First-principles data

According to r²SCAN+U, NiAl5O6(OH)6 [No. 31] has a shear elastic modulus of 98 GPa and a Young's modulus of elasticity of 239 GPa. At the r2SCAN meta-GGA level, LiMnMoO4F [Cc] shows a shear elastic modulus of 21 GPa and a Young's modulus of elasticity of 53 GPa.